Within r2SCAN-D4/SMD//B3LYP-D4 with 12 explicit outer waters, the aqueous equilibrium [MoO2(OH)2(H2O)] + C4H6O5 ⇌ [MoO2(C4H4O5)(H2O)2] + H2O (ligand, in any protonation state: L-malate) (remark: not checked against measurements, and ωB97M-V/SMD's mean absolute error on binding constants is 1.8 log units) is found to have a logarithmic equilibrium constant log K at 25 °C of 4.2.
Within r2SCAN+rVV10 with HSE06 band edges, Hf incorporated on the Ge sublattice (HfGe) in alpha-germanium selenide is found to have a zero-phonon energy for hole capture at a centre of charge +1 of 0.77 eV, a reorganization energy for hole capture by the q = +1 defect of 0.17 eV, an average phonon energy ⟨ħω⟩ for hole trapping at a defect of charge +1 of 24 meV, a classical barrier ΔE_b for non-radiative hole capture in the +1 charge state of 0.53 eV and a free-to-bound emission linewidth at 300 K (hole capture in charge state +1) of 0.23 eV.
Within r2SCAN+rVV10, lutetium-doped wurtzite Al₀.₈₃Sc₀.₁₇N (2.08% of cation sites) (stress-free, one Al₃₉Sc₈LuN₄₈ SQS, most favourable unconstrained ferroelectric reversal path identified in a cell of 48 f.u.) (remark: not checked against measurements) is found to have a ferroelectric switching barrier of 78.8 meV per formula unit.
Within r2SCAN on r2SCAN+rVV10 geometries, intact adsorbed ZrCl4 on clean MgO(100) surface (adsorbate coverage of 0.71 per nm²) (remark: a bond of the surface opens) is found to have an adsorption-induced vacuum level shift ΔE_vac (relative to the surface without adsorbate) of 0.90 eV.
Within TASK on r2SCAN geometries, GaN (P63mc) with Cd on 6.25% of the Ga sites (2.7×10²¹ cm⁻³) (periodic array of neutral dopants, at the undoped r2SCAN lattice, no spin-orbit coupling) (remark: not checked against measurements; its carriers are neither clearly free nor bound) is found to have a magnetic moment per dopant atom of 1 μ_B, a local spin moment m_Cd of 0.08 μ_B and a spin magnetic moment on the atoms coordinating Cd of 0.72 μ_B.
Within PBEsol on rescaled r2SCAN geometries (VASP), interstitial H at the double Shockley stacking fault (6,2) on (0001) in SiC (space group P63mc) (4H polytype, Zhdanov numbers counted towards the Si face, charge +1, relative to its lowest site in the bulk on the polar fault's lower-energy side) (remark: not checked against measurements; a relaxation didn't converge; uncertain by about 0.01 eV from the potential step across the fault) is found to have a relative defect energy ΔE at a site neighbouring 1 C, 2.2 Å from the fault mid-plane on the anion-face side of 0.071 eV and a relative defect energy ΔE at a site neighbouring 1 C, 4.8 Å from the fault mid-plane on the anion-face side of 0.017 eV.
Within B2GP-PLYP-D3(BJ)//ωB97X-D3(BJ), F⁻ formation from gaseous AsF₄ by electron-induced ion-pair dissociation, leaving AsF₃⁺ (remark: not checked against measurements) is found to have a thermodynamic energy threshold E_thr at 0 K of 10.36 eV.
Within r2SCAN with HSE06 band edges, B incorporated on the Ga sublattice (BGa) in indium gallium zinc oxide (space group No. 160) (growth conditions chosen to minimise the dopant's formation energy, chemical potentials of -2.19 eV (B) and -0.8 eV (Ga) referenced to the elements) (remark: not checked against measurements) is found to have a formation energy (charge +2, Fermi level at VBM) of 0.84 eV, a formation energy (charge 0, Fermi level at VBM) of 2.17 eV and a defect formation energy E^f for a mid-gap Fermi level of 2.17 eV.
Within r2SCAN+rVV10, Rh adatom on freestanding 1H-MoS₂ (monolayer, ε = 2% biaxial tension) with one S vacancy on each side, nearest to each other (at the highest point of the minimum-energy path through the sheet) is found to have an out-of-plane distance from the centre plane of the sheet of 0.00 Å, a Rh Bader charge of -0.61 e, a local magnetic moment on the Rh atom from Hirshfeld partitioning of 0.06 μ_B, a N↑ − N↓ of 1 μ_B, a shortest Rh–Mo interatomic distance of 2.29 Å and a deformation energy of the sheet of 2.86 eV.
Within HSE06 on r2SCAN geometries, Y-doped InGaZnO₄ (R3m, 25% of Zn sites substituted, 3.1×10²¹ cm⁻³) (ordered uncharged dopants in a crystal with separate gallium and zinc layers, r2SCAN-optimized lattice of the undoped material, spin-orbit effects ignored) (remark: not checked against measurements; the valence band edge is ill-defined) is found to have a shift of the lowest VBM sublevel (doped − undoped) of -0.903 eV, a lowest-sublevel spectral weight of the split valence band edge E_v of 25 %, a valence band edge shift due to doping (second split component from the bottom) of -0.756 eV, a spectral weight of the second-lowest VBM-derived level of 11 %, a shift on doping of the third-lowest level into which the valence band edge splits of -0.365 eV and a spectral weight of the third-lowest level into which the valence band edge splits of 27 %.
A surface Ru atom (bonded to 9 Ru, and to 2 C of the adsorbate; 0.1 Å above the adsorbate-free surface's top heavy atom) beside intact adsorbed RuCpEt(CO)2 on uncovered (0001) face of ruthenium (adsorbate coverage of 0.99 per nm²) was studied in PBEsol ΔSCF on r2SCAN+rVV10 geometries (remark: its lab check passed, but had no case like this; at best metastable, as a reacted form is lower), where its BE(Ru 3d5/2) relative to the Fermi edge with single-line experimental calibration equals 279.69 eV and its Ru 3d5/2 relative binding energy (substrate line set to zero) equals -0.30 eV.
The vacancy–O complex (VF–OF) in fluorite calcium fluoride (ground-state configuration along the migration path) was studied in HSE (remark: not checked against measurements), where its P_min (q = 0), lowest principal value of the elastic dipole tensor P_ij (P > 0 for expansion) equals -0.1 eV, its second-largest principal component of the elastic dipole tensor for charge state 0 (positive if the defect expands the lattice) equals 0.9 eV and its largest principal value of the elastic dipole tensor in charge state 0 (positive for lattice expansion) equals 1.1 eV.
the gas-phase dissociative electron attachment e⁻ + ScCl2(OMe) → ScCl(OMe)⁻ + Cl was studied in ωB97M-V//ωB97X-D3(BJ) (remark: not checked against measurements), where its thermodynamic energy threshold E_thr at 0 K equals 4.22 eV.
the gas-phase dissociative electron attachment e⁻ + ZnEt(NEtMe) → Zn(NEtMe) + C2H5⁻ was studied in r2SCAN-D4//ωB97X-D3(BJ) (remark: not checked against measurements), where its thermodynamic energy threshold E_thr at 0 K equals 3.20 eV.
A Zn atom (bonded to 3 O; to 4 O without the defect; 2.40 Å from the defect) at interstitial H (charge -1; as a hydroxyl; nearest metals Zn at 2.3 Å, Zn at 2.4 Å, In at 2.5 Å, In at 2.7 Å and In at 3.3 Å) in amorphous oxide with a metal composition of In:Ga:Zn = 2:1:2 was studied in r²SCAN (remark: not checked against measurements; a learned potential made the glass; metals trap two of the electrons, and in HSE06 such forms are almost never as stable as charge +1; includes a lasting rearrangement of the glass; without the cell's charged background, about 0.2 eV higher per unit of positive charge; with the core hole its sign may differ), where its initial-state contribution to the Zn 1s binding energy shift from the average over Zn atoms in the defect-free film equals 0.59 eV and its initial-state chemical shift of the Zn 1s XPS binding energy from the same atom's defect-free value equals 0.49 eV.
Within HSE06 on r2SCAN+rVV10 geometries, ZrO₂ (polar orthorhombic Pca2₁) doped with Ca on 3.12% of the cation sublattice and charge-balanced by vacancies on 1.56% of O sites (in-plane cell vectors of the polar phase's (111) plane scaled by 0% biaxial strain, own orientation of lowest energy, one special quasi-random Zr₃₁CaO₆₃ cell) (remark: not checked against measurements) is found to have a ΔE vs. polar Pca21 film of 0.0 meV per formula unit.